DFT results

[r2SCAN] L21 Ru2TaGa: ε″ (interband, 3 eV) = 27, ε″ (interband, 5 eV) = 13
[r2SCAN] CuAl2S4 in #121: ε″ (interband, 3 eV) = 0.46, ε″ (interband, 5 eV) = 2.6
[r2SCAN] Ca2Mg2GeSi in P-6m2: ε″ (interband, 3 eV) = 12, ε″ (interband, 5 eV) = 6.7
[r2SCAN] La3Rh4P4 in #71: ε″ (interband, 0.5 eV) = 32, ε″ (interband, 0.75 eV) = 26, ε″ (interband, 1 eV) = 20, ε″ (interband, 1.25 eV) = 16, ε″ (interband, 1.5 eV) = 17, ε″ (interband, 2 eV) = 20
[r2SCAN] Sr2CaPt9 in #166: ε″ (interband, 3 eV) = 10, ε″ (interband, 5 eV) = 5.3
[r2SCAN] LaIr3Pd2 in P6/mmm: ε″ (interband, 3 eV) = 13, ε″ (interband, 5 eV) = 7.6
[r2SCAN] Pd8Sn2P in #12: ε″ (interband, 0.5 eV) = 47, ε″ (interband, 0.75 eV) = 43, ε″ (interband, 1 eV) = 37, ε″ (interband, 1.25 eV) = 32, ε″ (interband, 1.5 eV) = 26, ε″ (interband, 2 eV) = 17
[r2SCAN] Ni5GeB2 in #140: ε″ (interband, 3 eV) = 9.0, ε″ (interband, 5 eV) = 8.5
[r2SCAN] TiGaAl in #141: ε″ (interband, 3 eV) = 15, ε″ (interband, 5 eV) = 17
[r2SCAN] MgAgIn in #187: ε″ (interband, 3 eV) = 7.6, ε″ (interband, 5 eV) = 1.6
[r2SCAN] CuAl in P6/mmm: ε″ (interband, 3 eV) = 16, ε″ (interband, 5 eV) = 5.4
[r2SCAN] Sr2Pd3Zn2 in C2/m: ε″ (interband, 0.5 eV) = 79, ε″ (interband, 0.75 eV) = 39, ε″ (interband, 1 eV) = 20, ε″ (interband, 1.25 eV) = 12, ε″ (interband, 1.5 eV) = 9.2, ε″ (interband, 2 eV) = 8.9
[r2SCAN] CaMgIn2 in #225: ε″ (interband, 0.5 eV) = 180, ε″ (interband, 0.75 eV) = 41, ε″ (interband, 1 eV) = 32, ε″ (interband, 1.25 eV) = 28, ε″ (interband, 1.5 eV) = 18, ε″ (interband, 2 eV) = 7.8
[r2SCAN] Mn4ZnInC2 in #187: ε″ (interband, 3 eV) = 16, ε″ (interband, 5 eV) = 12
[r2SCAN] Nb4GaC2Sb in #187: ε″ (interband, 3 eV) = 16, ε″ (interband, 5 eV) = 11
[r2SCAN] Zr3Fe2Zn3 in #189: ε″ (interband, 3 eV) = 13, ε″ (interband, 5 eV) = 7.7